{"compound": "Cd₃HgSSeTe₂", "space_group": "Cm", "method": "DFT (r2SCAN)", "computed band-gap energy [eV]": 0.54}
{"compound": "C₂F₆S", "space_group": "P2₁/m", "system": "at a pressure of 2 GPa", "method": "HSE06+D3(BJ)", "lowest q = 0 optical phonon frequency ν_opt (minus sign if imaginary) [cm^-1]": 29.23}
{"compound": "NaCuHgSiSSe₃", "space_group": "P1", "method": "TASK", "remark": "doubtful", "hole effective mass m_h* harmonically averaged over directions [m0]": 1.891}
{"compound": "Zn₃InAlS₆", "space_group": "R3", "method": "DFT (PBEsol)", "second-order elastic constant C33 [GPa]": 108.4, "second-order elastic constant C44 [GPa]": 23.48, "frequency of the highest optical mode at Γ in the computed cell [cm^-1]": 436.2, "polycrystalline Poisson's ratio ν (Hill average)": 0.274, "speed of sound (longitudinal, polycrystalline) [km s⁻¹]": 4.697, "transverse wave speed c_T in a polycrystalline solid [km s⁻¹]": 2.620}
{"compound": "C54 titanium digermanide", "space_group": "Fddd", "system": "-2% (100) biaxial strain", "method": "hybrid DFT (HSE06)", "remark": "without LO-TO splitting", "highest optical phonon frequency at Γ [cm^-1]": 353}
{"compound": "AgCuAl2Se4", "space_group": "I-42m", "method": "evGW0@r2SCAN", "computed direct band gap [eV]": 1.720}
{"compound": "Sr₂PtAl", "space_group": "R3m", "system": "ε_[112̄0] = +1%, uniaxial", "method": "DFT (r2SCAN)", "remark": "without LO-TO splitting", "highest optical phonon frequency at Γ [cm^-1]": 298}
{"compound": "KBe₄As₃", "space_group": "P4/mmm", "method": "DFT (r2SCAN)", "average electron effective mass [m0]": 0.40}